Computed values

According to a hydrogen-like model (on r²SCAN's band mass), a hydrogen interstitial defect in YInSe<sub>2</sub> (space group R-3m, #166) (remark: a hydrogen-like estimate) has an acceptor level of interstitial hydrogen above the valence-band maximum of 0.00 eV and a distance of the deepest charge transition level from the closer band edge of 0.00 eV.